crystal, case, functional, remark, "energy of formation from the perovskites, 0.875 CaTiO₃ + 0.125 KNbO₃ [meV per formula unit]"
"potassium- and Nb-codoped perovskite CaTiO₃ (1 K for Ca, 1 Nb for Ti, 8 f.u.)", "single quasirandom atomic arrangement, relaxed to σij = 0", PBEsol, not checked against measurements; the perovskite cell's tilts and polarity may come from its cation order, 81.5